Calculated properties

We ran r2SCAN ΔSCF on r2SCAN+rVV10 geometries on a Zn atom (in C2H5O3Zn; bonded to C, and to 2 O of the surface) of the adsorbed product of the step O-ZnEt* + O3 → O-Zn(CH2CH2-OOOH)* (earlier: ZnEt2 binds at O-H and loses Et as C2H6) on (0001)-oriented wurtzite-phase ZnO, surface-hydroxylated to 5.6 bridging OH groups/nm² (adsorbed at a surface density of 0.92 × 10¹⁴ per cm²) (remark: its lab check passed, but had no case like this; the slab has an unscreened polarization field; the slab's own field lowers the top's lines by roughly 0.2 eV against the substrate's; its calibration, in a metal, may not carry over; the product may have lower forms) and found that its Zn 2p3/2 binding energy (referenced to the vacuum level of the adsorbate-free surface, calibrated to one measured line) is 1024.88 eV.
When the Si-N bond-breaking step in wet etching of SiBN (modeled by the Si(OH)3-NHBH2 cluster) by liquid water (associative reaction in pure water with 3 more waters included explicitly) is calculated with ωB97M-V/SMD//B3LYP-D4 (remark: this method missed its lab check; ωB97M-V's Si-N barriers are far below those from measured etch rates), the overall free-energy barrier ΔG‡ (25 °C, largest climb from the reactants or any earlier minimum) is 111.9 kJ mol⁻¹ and the log10 of the Eyring rate constant per bond (s⁻¹) in pure water at 25 °C is -6.8.
We ran DD-PBE0 on HSE06 geometries on a H interstitial in hexagonal La2O3 (charge 0, spin 1/2, about D3d symmetry, nucleus: La with 7 O at 2.37 to 2.74 Å and 1 H at 2.74 Å, 2.74 Å from the atom with the most spin, mean of 6 alike) (remark: this charge is never the stable one) and found that its net spin within the atom's Voronoi cell is -0.003 electrons.
When Al(CH3CH(CH2)CH3)(N(CH3)2) adsorbed on Al-terminated Al3Ta(110) is calculated with rev-vdW-DF2, the d(Al_ads–Ta_surf), shortest is 2.72 Å, the shortest aluminum-aluminum bond from adsorbate to surface is 2.80 Å, the d(N_ads–Al_surf), shortest is 2.01 Å, the internal Al-C bond length of the adsorbate is 1.99 Å, the r_max(C–C), adsorbate-internal bonds is 1.54 Å and the internal Al-N bond length of the adsorbate is 1.99 Å.
When the gas-phase dissociative electron attachment e⁻ + HfCl(NMe2) → HfCl⁻ + NMe2 is calculated with r2SCAN-D4//ωB97X-D3(BJ) (remark: not checked against measurements; the spin-orbit correction may lower a closed shell slightly too much), the 0 K thermochemical threshold energy is 3.47 eV.
When interstitial Sn in amorphous W2C (starting positions at the largest voids, after relaxation, mean over sites) is calculated with r²SCAN (remark: this method missed its lab check; a learned potential made the glass; single hops understate the barrier to diffusion), the E_m of the easiest single hop is 3.04 eV and the E_sol at the TS of the minimum-barrier hop (vs. bulk Sn) is 5.41 eV.
We ran DD-r2SCAN on Ge on the Si site in α-quartz SiO2 (lowest-energy configuration for each charge state) (remark: not checked against measurements) and found that its lowest principal value of the force dipole tensor at defect charge q = 0 (positive when it dilates the crystal) is -0.3 eV, its P_2 (q = 0), elastic dipole tensor eigenvalue with P_1 ≤ P_2 ≤ P_3 (positive for expansion) is 0.4 eV and its elastic dipole tensor, max. principal value (q = 0, > 0 for expansion) is 1.7 eV.
When a Ga atom (neighbours O at 1.82, 1.83 and 1.86 Å; H at 1.73 Å; nearest metal Zn at 2.99 Å; 1.73 Å from the defect) at an O vacancy holding one H (charge -1; as H on metal; the missing O was bonded to 1 In, 1 Ga and 2 Zn; nearest metals Zn at 1.9 Å, Ga at 1.9 Å, Zn at 2.4 Å, In at 3.2 Å and Ga at 3.4 Å) in amorphous In-Ga-Zn oxide (In:Ga:Zn = 3:1:2) is calculated with r²SCAN (remark: not checked against measurements; a learned potential made the glass; it may ionize in a larger cell; metals trap two of the electrons, and in HSE06 such forms are almost never as stable as charge +1; without the cell's charged background, about 0.2 eV higher per unit of positive charge; with the core hole its sign may differ), the Ga 1s XPS binding energy shift (initial-state approximation) referenced to the mean of all Ga sites in the defect-free film is 0.74 eV and the initial-state gallium 1s core-electron binding energy minus that of the same atom without the defect is 0.53 eV.
When aqueous-phase Si–O bond scission in the SiO2 model cluster Si(OH)F2-OSiH3 by H2O with the assistance of H2PO4⁻ (associative pathway, 3 additional explicit waters, etchant concentration 1 mol/L) is calculated with r2SCAN-D4/SMD//B3LYP-D4 (remark: this method missed its lab check), the ΔG(TS4) vs. separated reactants (Si–O cleavage, 25 °C) is 31.2 kJ mol⁻¹ and the relative Gibbs energy of the post-reaction complex (25 °C, separated reactants as zero) is -3.2 kJ mol⁻¹.
When substitutional W_Ti at the 180° domain boundary on (100) in tetragonal PbTiO3 (film lattice parameters a and b pinned to SrTiO3, defect charge +2, on site (0.5, 0.5, 0.5) of the non-polar prototype cell, one defect in every 65 Å² of wall plane, wall held planar throughout its motion) is calculated with PBEsol on r2SCAN+rVV10 geometries (remark: not checked against measurements; uncorrected for its images' field, which can attract the wall), the domain-wall step barrier through the defect, easier direction is 0.371 eV, the domain-wall step barrier through the defect, harder direction is 0.372 eV, the overall DW propagation barrier across the defect site (easier direction) is 0.371 eV and the overall activation energy for the domain wall to cross the defect, harder direction is 0.372 eV.
When SiMe3F adsorbed on fluorinated monoclinic HfO2(-111), with 18.3 F per nm² (coverage 0.76 per nm², intact) is calculated with r2SCAN+rVV10 (remark: the surface is metastable, as it has a lower form; a bond of the surface opens), the net Bader charge of the adsorbate is 0.08 e and the vacuum energy level shift on adsorption is -0.82 eV.
We ran rev-vdW-DF2 on C49 ZrSi2 (remark: not checked against measurements) and found that its Δ_fG at T = 200 °C within the harmonic approximation is -0.647 eV/atom, its Δ_fG at T = 300 °C within the harmonic approximation is -0.644 eV/atom and its Δ_fG at T = 400 °C within the harmonic approximation is -0.642 eV/atom.